Simulation summary

formula  symmetry  system  method  remark  result
L12 GeNi3  -  Sb_{Ni} center, dopant: Sb, 16.7%  TPSS  -  N(E) within ~0.4 eV of EF 0.663 states/eV per atom
La2AsSe  Pmmn  -  EV93  -  N(E) within ~0.4 eV of EF 0.446 states/eV per atom
Al3CoRu2  P4/mmm  -  MS0  -  N(E) within ~0.4 eV of EF 0.586 states/eV per atom
CaPt3B  P-31m  neutral Pt vacancy, 30-atom cell  HSE06  -  N(E) within ~0.4 eV of EF 0.245 states/eV per atom
TiMo7N8  P-6m2  -  PBEsol  -  N(E) within ~0.4 eV of EF 0.409 states/eV per atom
La4AgZn2Al  R-3m  Ga substituting for Al, 1 in 4  PBEsol  -  N(E) within ~0.4 eV of EF 0.929 states/eV per atom
ordered Hf0.5Ti0.5IrCoZn  P-4m2  neutral Zn_{Hf} center, 32-atom host supercell  PBEsol  doubtful: the average over energy may be far from the value at the Fermi level itself, and can even change the other way  N(E) within ~0.4 eV of EF 0.404 states/eV per atom
Pd2YZn4  P42/mnm  neutral V_{Zn} center, 28-atom host supercell  PBEsol  -  N(E) within ~0.4 eV of EF 0.405 states/eV per atom
ordered Zr0.5Ti0.5N  P4mm  P_{N} center (site 3 of 6), substitution level 1/24  v2-sregTM  -  N(E) within ~0.4 eV of EF 0.411 states/eV per atom
Mo5Ge3  C2/c  Pb substituting for Mo (6-fold site), 1 in 20  r2SCAN+SOC  -  N(E) within ~0.4 eV of EF 0.669 states/eV per atom
L12 Fe3Ge  -  Mo_{Ge} center, substitution level 1/8  PBEsol  doubtful  N(E) within ~0.4 eV of EF 0.949 states/eV per atom; near-EF spin polarization -44.87 %; M_tot per cell 47.26 μB; maximum site-projected spin moment 2.158 μB
Ba2In3Ga4Sn  P-4m2  neutral Ga interstitial, 30-atom cell  HISS  -  N(E) within ~0.4 eV of EF 0.241 states/eV per atom
GaMg2O6Pt  R3  Si_{Ga} center, substitution level 1/4  rev-vdW-DF2  -  N(E) within ~0.4 eV of EF 0.385 states/eV per atom
NbPdTa  P4/nmm  neutral Nb_{Ta} center, 24-atom host supercell  r2SCAN  -  N(E) within ~0.4 eV of EF 0.740 states/eV per atom
TcSi  P213  -  LDA  -  N(E) within ~0.4 eV of EF 0.689 states/eV per atom
Y3SeS2  P-3m1  neutral S interstitial, 24-atom cell  r2SCAN  -  N(E) within ~0.4 eV of EF 0.407 states/eV per atom